## Na4SiCN4 (C2/m)
DFT-r2SCAN results
CBM effective mass: 0.57 m₀

## CuYCaSe3 (Cmcm)
optPBE-vdW results
CBM effective mass: 0.81 m₀

## BaPbTe2 (R3m)
AK13 results
CBM effective mass: 0.56 m₀

## SrBaNa2P2 (P-4m2)
DFT-r2SCAN results
CBM effective mass: 0.25 m₀

## CuFr5O2Se (P4/mmm)
r²SCAN+D3(BJ)-ATM results
CBM effective mass: 0.42 m₀

## AuRb2Cs2I3 (Cmmm)
DFT-PBEsol results
CBM effective mass: 0.76 m₀

## Au4Rb4Se2TeS (Imm2)
vdW-DF3-opt1 results
CBM effective mass: 0.38 m₀

## MgCa2SbAs (Cmc2_1)
DFT-PBEsol results
CBM effective mass: 0.31 m₀

## TiSc2GeO7 (Cm)
DFT (LDA) results
remark: doubtful
CBM effective mass: 2.21 m₀

## Na3AgAu2C6 (C2/m)
DFT-PBEsol results
CBM effective mass: 0.28 m₀

## ZnSr5O6 (C2/m)
DFT-r2SCAN results
CBM effective mass: 0.37 m₀

## Fr4K2I5Br (C2/m)
DFT-PBEsol results
CBM effective mass: 0.31 m₀

## ScGa2Al2N5 (R3m)
DFT-PBEsol results
CBM effective mass: 0.24 m₀

## AlYN2 (P3m1)
DFT (LDA) results
CBM effective mass: 0.25 m₀

## V2HfBaO8 (P-3m1)
DFT-r2SCAN results
CBM effective mass: 1.21 m₀

## AlGaMgS3Te (P1)
N12 results
CBM effective mass: 0.31 m₀